DFT results

copper substituted for nickel at the Σ11 (113)[11̄0] symmetrical tilt grain boundary in fluorite-structured NiSi₂, solute replacing Ni at 1.9 Å from the GB plane, coverage of 1 atom per 0.72 nm² by r2SCAN meta-GGA (remark: not checked against measurements) => segregation energy relative to a substitutional site in bulk NiSi₂ (negative = favorable segregation) -0.54 eV